Simulation summary

rhombohedral NpNCl in R-3m, #166; DFT-HSE06; computed smallest direct band-gap energy Eg,dir: 1.40 eV